Computed values

1. bilayer of HfSSe (S-Hf-Se from the bottom) midway between AbC AcB and AbC BaC stacking, sites lettered from the bottom, anions in capitals: HSE06-D3(BJ) on r²SCAN+rVV10 geometries (remark: not checked against measurements) electrostatic potential of the top vacuum region relative to the bottom one -78.6 mV